Calculated properties

Within LAK on r2SCAN geometries, an O atom (bonded to 3 Ga; 3.80 Å from the defect) at an O vacancy (charge +2; the missing O was bonded to 3 Ga; nearest metals Ga at 2.4 Å, Ga at 2.4 Å, Ga at 3.0 Å, Ga at 3.2 Å and Ga at 3.5 Å) in amorphous Ga₂O₃ (remark: such values missed their lab check; a learned potential made the glass; includes a lasting rearrangement of the glass) is found to have a C_Q(¹⁷O) of 5.26 MHz.
Within r²SCAN, an In atom (bonded to 6 O; 3.65 Å from the defect) at an O vacancy holding one H (charge -1; as H on metal; the missing O was bonded to 2 In and 2 Zn; nearest metals Zn at 1.8 Å, In at 2.0 Å, In at 2.3 Å, Zn at 2.4 Å and Zn at 3.3 Å) in a-InZnO (In:Zn = 1:3) (remark: not checked against measurements; a learned potential made the glass; it may ionize in a larger cell; metals trap two of the electrons, and in HSE06 such forms are almost never as stable as charge +1; without the cell's charged background, about 0.2 eV higher per unit of positive charge; with the core hole its sign may differ) is found to have an initial-state In 1s core-level shift (CLS) from the mean In binding energy in the defect-free film of 0.40 eV and an In 1s binding energy shift in the initial-state approximation, relative to the same atom without the defect of 0.06 eV.
Ru(cyclo[C(CHCH3)CHCHCHCH])(EtCp) adsorbed on Ru(10-11) was studied in rev-vdW-DF2 (remark: this method missed its lab check), where its ΔEf (vs. Ru(s), CH₄(g), H₂(g)) equals 10.18 eV.
The (775) surface of cubic silver (Fm-3m) (off-cut from (111), not reconstructed) was studied in LDA on rescaled PBEsol geometries (remark: not checked against measurements), where its E_vac − EF equals 4.78 eV. Experiment gives Ag (Fm-3m) a work function of 4.3 eV (approximate).
the gas-phase reaction VEt4 + H2O → VEt3(OH) + C2H6 was studied in PBE0-D3(BJ), where its modulus of the imaginary harmonic frequency of the transition structure equals 991 1/cm, its TS O-H bond distance (cleaving bond) equals 1.144 angstrom, its TS V-C bond distance (cleaving bond) equals 2.241 angstrom, its RTS(C-H) for bond formation equals 1.469 angstrom and its RTS(V-O) for bond formation equals 2.061 angstrom.
the gas-phase dissociative ionization e⁻ + Ru(allyl)(CO) → Ru(allyl) + CO⁺ + 2 e⁻ was studied in B2GP-PLYP-D3(BJ)//ωB97X-D3(BJ) (remark: not checked against measurements), where its thermochemical threshold at 0 K equals 16.34 eV.
Within scalar-relativistic PBE0, an isolated pair of neutral Sr and La atoms (lowest electronic state found, relative to the separate atoms) (remark: not checked against measurements) is found to have a pair potential V(r) at r = 0.35 Å of 8255.6 eV, a pair potential V(r) at r = 0.4 Å of 5645.7 eV, a pair potential V(r) at r = 0.45 Å of 4036.7 eV, a pair potential V(r) at r = 0.5 Å of 2991.5 eV, a pair potential V(r) at r = 0.6 Å of 1726.4 eV and a pair potential V(r) at r = 0.7 Å of 1011.2 eV.
Within a collision-limit estimate on PBE0-D3(BJ) with Lindemann falloff, the gas-phase reaction Zn(iPr-amd)(C2H5) → Zn(C2H5) + iPr-amd (iPr-amd: N,N'-diisopropylacetamidinate) (remark: not checked against measurements) is found to have a log10 of the upper limit to the rate constant in s⁻¹ at 300 °C in 100 Pa of N₂ of -11.3.
Within GGA-PBEsol, wurtzite-type AlN with gadolinium substituted on 33.3% of the cation sites ((0001) film, +1% biaxial strain, Al₃₂Gd₁₆N₄₈ SQS cell, homogeneous polarization switching via the h-BN-like structure) (remark: not checked against measurements) is found to have a switching barrier Eb of 290.8 meV per formula unit and an end-point energy difference of the switching path (final minus initial) at fixed dopant arrangement of 1.7 meV per formula unit.
gaseous MgCl(OiPr) (name: chloro(isopropoxo)magnesium) was studied in binary-encounter-Bethe (BEB) theory on Hartree-Fock orbitals with an ωB97M-V threshold (remark: not checked against measurements), where its 70 eV total electron ionisation (EI) cross-section equals 15.5 Å², its 100 eV total electron ionisation (EI) cross-section equals 15.0 Å², its 200 eV total electron ionisation (EI) cross-section equals 11.8 Å², its 500 eV total electron ionisation (EI) cross-section equals 6.91 Å² and its 1000 eV total electron ionisation (EI) cross-section equals 4.17 Å².
Within r2SCAN+rVV10//rev-vdW-DF2, the formation of Ti(CH₃C(CH₂)CH₃)F₃* and H* from Ti(CH₃CH(CH₂)CH₃)F₃* on the Al-terminated (110) facet of Al₃Ti (remark: the same calculation in rev-vdW-DF2 missed its lab check; the barrier may be too low, as DFT didn't follow the whole path; the top lies below the separated reactants or products) is found to have an activation energy from the adsorbed reactant of 0.52 eV.
Within HSE06-D3(BJ)//r2SCAN+rVV10 with a ωB97M-V cluster correction, the etch step (*N)2(*NH)SiF + HF(g) + NH3(g) → (*N)(*NH)SiF2 + *NH + NH3(g) (HF breaking the Si-N back bond (to *N), with NH3 as the proton's relay) on β-phase Si₃N₄ (0001) surface functionalized with OH at 6.0 groups/nm² and NH at 6.0 groups/nm² (in-plane cell area of 1.50 nm²) (remark: not checked against measurements; the surface is metastable, as it has a lower form) is found to have a pre-reaction coadsorption energy of the two molecules (negative values indicate binding) of -1.22 eV, a reaction energy from separated reactants to separated products of 0.00 eV and a reaction energy from separated reactants to adsorbed products of -0.39 eV.
Within harmonic transition-state theory on r2SCAN+rVV10//rev-vdW-DF2, *SiH₃CH₂CHCH₂ → *SiH₂CH₂CHCH₂ + *H on the Ni/Si-terminated NiSi(111) facet (remark: the same calculation in rev-vdW-DF2 missed its lab check on barriers) is found to have a log10 k_fwd (s⁻¹) at 200 °C of 10.6, a log10 k_fwd (s⁻¹) at 300 °C of 10.8, a log10 k_fwd (s⁻¹) at 400 °C of 10.9, a common logarithm of the rate constant of the back reaction in s⁻¹ per site, at 300 °C and unit coverages of 1.6 and a log10 of the reaction probability per incident gas molecule at 300 °C of 0.0.
Within r²SCAN, Co in the Σ5 (001) twist grain boundary of FCC Rh (solute at its minimum-energy site, area per solute 0.72 nm²) is found to have a nearest Rh neighbour distance from the Co solute of 2.62 angstrom, a Q_Bader(Co solute) of 0.48 e, an atomic magnetic moment of the Co solute, Hirshfeld partitioning of 2.14 μB and a Voronoi volume of the Co solute of 13.1 Å^3.
Within transition-state theory on rev-vdW-DF2//r2SCAN+rVV10, MoCl5 adsorbed on a full inhibitor layer of butylamine (bound by BuNH2 → C4H10N* + ½ H2; 5.6 per nm²) on bare (100) face of TiN (1.78 nm² surface unit cell, gas-phase pressure of 10 Pa) (remark: not checked against measurements; the adsorbed precursor is ionized, so this holds only at about one per cell; with estimated vibrations) is found to have a log10 of the equilibrium fractional coverage of the molecular (non-dissociated) precursor state at 400 °C, ignoring its reactions of -4.7.
Within r2SCAN+rVV10, wurtzite-type Al₀.₆₇Sc₀.₃₃N with boron substituted on 8.33% of the cation sites (single-domain (0001) epitaxial film, +2% biaxial strain, alloy modeled by one Al₂₈Sc₁₆B₄N₄₈ SQS) (remark: not checked against measurements) is found to have an e33 of 2.99 C m⁻², an e31 of -0.70 C m⁻², an e15 of -0.13 C m⁻² and a thin-film piezoelectric stress constant e31,f (clamped) of -2.94 C m⁻².